formula, space group, system, functional, computed widest gap near the Fermi level [eV], computed gap between filled and empty levels [eV]
trigonal Cd₃STe₂, P3m1, -, HSE03, 0.782, 0.782
orthorhombic ordered Si₀.₅Ge₀.₂₅Sn₀.₂₅, I2₁2₁2₁, "neutral antisite silicon on the germanium sublattice (SiGe), 32-atom cell", revPBE0, 1.461, 1.461